{"compound": "amorphous Al2O3 film surface with an areal OH density of 7.2/nm²", "system": "reaction O-H* + AlMe2(OiPr) → O-AlMe(OiPr)* + CH4 (AlMe2(OiPr) = isopropoxodimethylaluminium) at a full inhibitor layer of bis(dimethylamino)dimethylsilane (bound by SiMe2(NMe2)2 + H* → SiC4H12N* + C2H7N; 1.8 per nm²), less one molecule per cell,, 1.11 nm² supercell, gas pressure 10 Pa", "method": "transition-state theory on HSE06-D3(BJ)//r2SCAN+rVV10", "remark": "not checked against measurements; one patch of a glass that a learned potential made; the slab has a lower form; with estimated vibrations", "log10 of the net rate per site in s⁻¹, ignoring competing reactions (150 °C)": 4.4, "log10 of the net rate per site in s⁻¹, ignoring competing reactions (250 °C)": 4.3, "log10 of the net rate per site in s⁻¹, ignoring competing reactions (350 °C)": 4.3}
{"compound": "amorphous HfO2 film surface with an areal OH density of 6.7/nm²", "system": "reaction [C4H4N]* + HfCp(NMe2)3 → NMe2* + [C4H4N]Hf(C5H5)(NMe2)2 (HfCp(NMe2)3 = (cyclopentadienyl)tris(dimethylamido)hafnium) at a full inhibitor layer of pyrrole (bound by pyrrole + OH* → C4H4N* + H2O; 3.3 per nm²), less one molecule per cell,, 1.19 nm² supercell, gas pressure 10 Pa", "method": "transition-state theory on optB88-vdW//r2SCAN+rVV10", "remark": "not checked against measurements; from a constrained structure, not a true saddle; one patch of a glass that a learned potential made; with estimated vibrations", "log10 of the net rate per site in s⁻¹, ignoring competing reactions (150 °C)": -5.3, "log10 of the net rate per site in s⁻¹, ignoring competing reactions (250 °C)": -2.7, "log10 of the net rate per site in s⁻¹, ignoring competing reactions (350 °C)": -2.9}
{"compound": "amorphous Si3N4 with 4.3 NH2 and 4.3 NH per nm², carrying the product of Mo(CO)6 → Mo(CO)5* + CO", "system": "reaction Mo(CO)5* + H2 → Mo(CO)4(H2)* + CO, 1.16 nm² supercell, gas pressure 10 Pa", "method": "transition-state theory on HSE06-D3(BJ)//r2SCAN+rVV10", "remark": "not checked against measurements; its edge-sharing tetrahedra may be unusually reactive; one patch of a glass that a learned potential made; the ligand could probably leave far faster unaided; the slab has a lower form", "log10 of the net rate per site in s⁻¹, ignoring competing reactions (150 °C)": -9.6, "log10 of the net rate per site in s⁻¹, ignoring competing reactions (250 °C)": -6.6, "log10 of the net rate per site in s⁻¹, ignoring competing reactions (350 °C)": -4.6, "log10 of the net rate per site in s⁻¹, ignoring competing reactions (450 °C)": -3.1}
{"compound": "amorphous SiO2 film surface with an areal OH density of 4.1/nm²", "system": "reaction Al(iBu)3 → AlC8H18* + C4H9* (Al(iBu)3 = triisobutylaluminium), 1.45 nm² supercell, gas pressure 10 Pa", "method": "transition-state theory on HSE06-D3(BJ)//r2SCAN+rVV10", "remark": "r2SCAN+rVV10 missed its lab check on sticking probabilities; one patch of a glass that a learned potential made; the product can fall back, so it assumes a further step that takes 1 s; the slab has a lower form; with estimated vibrations", "log10 of the net rate per site in s⁻¹, ignoring competing reactions (150 °C)": -2.5, "log10 of the net rate per site in s⁻¹, ignoring competing reactions (250 °C)": -0.9, "log10 of the net rate per site in s⁻¹, ignoring competing reactions (350 °C)": -1.4, "log10 of the net rate per site in s⁻¹, ignoring competing reactions (450 °C)": -2.4}
{"compound": "bare Ru(0001) surface", "system": "reaction MoCl5 → MoCl5* (between the inhibitors) at a full inhibitor layer of butanethiol (bound by BuSH → C4H9S* + ½ H2; 5.7 per nm²), less one molecule per cell,, 1.57 nm² supercell, gas pressure 10 Pa", "method": "transition-state theory on r2SCAN+rVV10", "remark": "not checked against measurements; from a constrained structure, not a true saddle; the adsorbed precursor is ionized, so this holds only at about one per cell; the inhibitors move aside, over an unknown barrier; the top may be a constrained point on the way into the layer; with estimated vibrations", "log10 of the net rate per site in s⁻¹, ignoring competing reactions (250 °C)": 4.1, "log10 of the net rate per site in s⁻¹, ignoring competing reactions (400 °C)": 4.1, "log10 of the net rate per site in s⁻¹, ignoring competing reactions (550 °C)": 4.0}
{"compound": "bare W(110) surface", "system": "reaction Hf(OtBu)4 → C16H35HfO4* + H* (by C-H scission; Hf(OtBu)4 = tetrakis(tert-butoxo)hafnium) at a full inhibitor layer of butanal (bound by butanal → C4H7O* + ½ H2; 4.0 per nm²), less one molecule per cell,, 1.48 nm² supercell, gas pressure 10 Pa", "method": "transition-state theory on optB88-vdW//r2SCAN+rVV10", "remark": "not checked against measurements; assumes that the H is carried off; with estimated vibrations", "log10 of the net rate per site in s⁻¹, ignoring competing reactions (150 °C)": -1.3, "log10 of the net rate per site in s⁻¹, ignoring competing reactions (250 °C)": -2.4, "log10 of the net rate per site in s⁻¹, ignoring competing reactions (350 °C)": -3.2}
{"compound": "bare (100) face of TiN", "system": "reaction Mo(PhEt)2 → Mo(PhEt)* + PhEt* (Mo(PhEt)2 = bis(ethylbenzene)molybdenum) at a full inhibitor layer of aniline (bound by aniline → C6H6N* + ½ H2; 4.5 per nm²), 1.78 nm² supercell, gas pressure 10 Pa", "method": "transition-state theory on optB88-vdW//r2SCAN+rVV10", "remark": "not checked against measurements; a structure isn't fully relaxed; a surface atom is drawn up, over an unknown barrier; from a constrained structure, not a true saddle; its electronic state is in doubt; the final products' energy is unknown; with estimated vibrations", "log10 of the net rate per site in s⁻¹, ignoring competing reactions (150 °C)": -56.9, "log10 of the net rate per site in s⁻¹, ignoring competing reactions (250 °C)": -46.4, "log10 of the net rate per site in s⁻¹, ignoring competing reactions (350 °C)": -39.2}
{"compound": "Cu2O(100) surface bearing 5.6 bridging OH groups per nm², representing the native oxide of copper", "system": "reaction Hf(NMe2)4 → Hf(NMe2)3* + NMe2* (Hf(NMe2)4 = tetrakis(dimethylamido)hafnium) at a full inhibitor layer of ethanol (bound by EtOH + OH* → C2H5O* + H2O; 5.6 per nm²), less one molecule per cell,, 1.43 nm² supercell, gas pressure 10 Pa", "method": "transition-state theory on rev-vdW-DF2//r2SCAN+rVV10", "remark": "not checked against measurements; an unconfirmed saddle; other bonds change too; the product can fall back, so it assumes a further step that takes 1 s; with estimated vibrations", "log10 of the net rate per site in s⁻¹, ignoring competing reactions (150 °C)": -29.8, "log10 of the net rate per site in s⁻¹, ignoring competing reactions (250 °C)": -27.8, "log10 of the net rate per site in s⁻¹, ignoring competing reactions (350 °C)": -26.5}
{"compound": "amorphous TiO2 film surface with an areal OH density of 4.1/nm²", "system": "reaction O-H* + HfCl4 → O-HfCl3* + HCl at a full inhibitor layer of acetic acid (bound by AcOH + OH* → C2H3O2* + H2O; 4.1 per nm²), less one molecule per cell,, 1.46 nm² supercell, gas pressure 10 Pa", "method": "transition-state theory on optB88-vdW//r2SCAN+rVV10", "remark": "not checked against measurements; one patch of a glass that a learned potential made; with estimated vibrations", "log10 of the net rate per site in s⁻¹, ignoring competing reactions (150 °C)": 4.2, "log10 of the net rate per site in s⁻¹, ignoring competing reactions (250 °C)": 4.1, "log10 of the net rate per site in s⁻¹, ignoring competing reactions (350 °C)": 4.1}
{"compound": "bare Cu(111) surface", "system": "reaction CH3S* → CH3* + S* at a full inhibitor layer of methanethiol (bound by MeSH → CH3S* + ½ H2; 6.1 per nm²), 1.48 nm² surface unit cell", "method": "transition-state theory on rev-vdW-DF2//r2SCAN+rVV10", "remark": "r2SCAN+rVV10 missed its lab check on layers' densities and losses; other bonds change too; the product can fall back, so it assumes a further step that takes 1 s; the products may lie far above their lowest places", "log10 of the net rate per site in s⁻¹, ignoring competing reactions (150 °C)": -6.7, "log10 of the net rate per site in s⁻¹, ignoring competing reactions (250 °C)": -5.4, "log10 of the net rate per site in s⁻¹, ignoring competing reactions (350 °C)": -4.5, "log10 of the net rate per site in s⁻¹, ignoring competing reactions (450 °C)": -3.9}
{"compound": "bare Mo(110) surface", "system": "reaction C5H14NSi* + H2O → SiMe3(NMe2) + OH* at a full inhibitor layer of (dimethylamino)trimethylsilane (bound by SiMe3(NMe2) → SiC5H14N* + ½ H2; 2.0 per nm²), 1.54 nm² supercell, gas pressure 10 Pa", "method": "transition-state theory on r2SCAN+rVV10", "remark": "this method missed its lab check on layers' densities and losses; includes a rearrangement of the surface; the loss may only thin the layer", "log10 of the net rate per site in s⁻¹, ignoring competing reactions (150 °C)": 0.1, "log10 of the net rate per site in s⁻¹, ignoring competing reactions (250 °C)": 0.3, "log10 of the net rate per site in s⁻¹, ignoring competing reactions (350 °C)": 0.6, "log10 of the net rate per site in s⁻¹, ignoring competing reactions (450 °C)": 0.7}
{"compound": "amorphous MoO3 slab with a surface OH density of 4.1 per nm², modeling the native oxide on molybdenum", "system": "reaction Hf(NMe2)4 → Hf(NMe2)3* + NMe2* (Hf(NMe2)4 = tetrakis(dimethylamido)hafnium) at a full inhibitor layer of butanethiol (bound by BuSH + OH* → C4H9S* + H2O; 4.1 per nm²), less one molecule per cell,, 1.46 nm² supercell, gas pressure 10 Pa", "method": "transition-state theory on optB88-vdW//r2SCAN+rVV10", "remark": "not checked against measurements; from a constrained structure, not a true saddle; in the adsorbed product the ligand only bridges to the surface; one patch of a glass that a learned potential made; the product can fall back, so it assumes a further step that takes 1 s; with estimated vibrations", "log10 of the net rate per site in s⁻¹, ignoring competing reactions (150 °C)": -2.1, "log10 of the net rate per site in s⁻¹, ignoring competing reactions (250 °C)": -4.6, "log10 of the net rate per site in s⁻¹, ignoring competing reactions (350 °C)": -6.5}